Task: estimate the HSE06 result for the I(S) defect in kesterite-type CZTS (I doping level: 6.25%).
Answer: computed widest gap near the Fermi level 0.465 eV and computed gap between filled and empty levels 0.000 eV